Calculated properties

r2SCAN gives Ca3HfSi2O9 (space group P21/c) a magnetic moment per atom of 0.00 Bohr magnetons per atom.
r2SCAN gives SmIn₂Ga₃O₉ (space group P6₃cm) (remark: 4f moments left out) a magnetic moment per atom of 0.00 Bohr magnetons per atom.
r2SCAN+rVV10 predicts that VTcN4H4 (space group Pm) has a magnetic moment per atom of 0.00 Bohr magnetons per atom.
r2SCAN gives LuAgMg₂S₄ (space group Cmmm) a magnetic moment per atom of 0.00 Bohr magnetons per atom.
r2SCAN gives HoNbO3 (space group Ima2) (remark: 4f moments left out) a magnetic moment per atom of 0.00 Bohr magnetons per atom.
r2SCAN predicts that Pd₄AuO₅ (space group P4₂/m) has a magnetic moment per atom of 0.00 Bohr magnetons per atom.
r2SCAN+rVV10 predicts that Cd₃SeS₂ (space group P3̄m1) has a magnetic moment per atom of 0.00 Bohr magnetons per atom.
HSE06 gives Be₅Ge₂N₆ (space group C222) a magnetic moment per atom of 0.00 Bohr magnetons per atom.
r2SCAN+rVV10 predicts that NiSnSe (space group P2₁3) has a magnetic moment per atom of 0.00 Bohr magnetons per atom.
r2SCAN predicts that chalcopyrite CuBSe₂ has a magnetic moment per atom of 0.00 Bohr magnetons per atom.
r2SCAN predicts that InAlN₂ (space group P4̄m2) has a magnetic moment per atom of 0.00 Bohr magnetons per atom.
HSE06+D3 predicts that rhombohedral BS has a magnetic moment per atom of 0.00 Bohr magnetons per atom.